trigonal BaGaGeH (space group P3m1, no. 156), +1.5% (11-20) biaxial strain by PBE+D3 (remark: without LO-TO splitting) => highest zone-center phonon 1079 cm-1